formula & symmetry & method & result \\
\hline
hexagonal RbScSiO4 & P63 & MACE-MPA-0 (machine-learned potential) & lowest ω_opt(Γ) (< 0 if imaginary) 55.60 1/cm \\
Mo2TeSe & P3m1 & rev-vdW-DF2 & V/N 20 A^3/atom \\